First-principles data

ZrCoSi (space group Pnma) by r2SCAN+rVV10 → volume 14.7 Å3/atom
SrRuO4 (space group I41/a) by r²SCAN → highest magnetic moment on any atom 0.80 Bohr magnetons, magnetization 0.00 T, E(lowest non-FM order) − E(FM) -9 meV per magnetic atom
Ca₃ZnMnO₆ (space group R3̄c) by HSE → computed band gap 4.29 eV
CrAl₃₁Bi₁₆Sb₁₆ (space group C2) by r2SCAN+rVV10 → bulk elastic modulus 51 GPa